| compound | system | method | remark | result |
|---|---|---|---|---|
| amorphous indium zinc oxide (In:Zn = 1:2 in atomic ratio) with interstitial hydrogen | charge -1, H coordinated by Zn at 1.64 Å and In at 1.83 Å, nearest-neighbour O of H at 2.55 Å | r2SCAN | a learned potential made the glass; this method's wavenumbers just missed their lab check | highest harmonic wavenumber of H 1698 cm-1; Bader charge of H -0.42 e |
| bare Ru(0001) surface relative to amorphous SiO2 with 4.1 OH nm⁻² | initial uptake of (1-ethyl-1,4-cyclohexadiene)(ethylbenzene)ruthenium after the inhibitor bis(dimethylamino)dimethylsilane (100 Pa; a full layer wherever it stays), precursor partial pressure 10 Pa | transition-state theory on rev-vdW-DF2//r²SCAN+rVV10 (no better than guessing on published processes) | this method missed its lab check on sticking probabilities; first steps on ideal surfaces, not a film's selectivity; one patch of a glass that a learned potential made; the reference surface relaxed to a lower form; the slab has a lower form; this approach missed its lab check on selectivity; uptake on Ru(0001) is rough; uptake on SiO2 is rough | log10 of the uptake rate on Ru(0001) over that on SiO2 (150 °C) 3.1; log10 of the uptake rate on Ru(0001) over that on SiO2 (250 °C) 2.9 |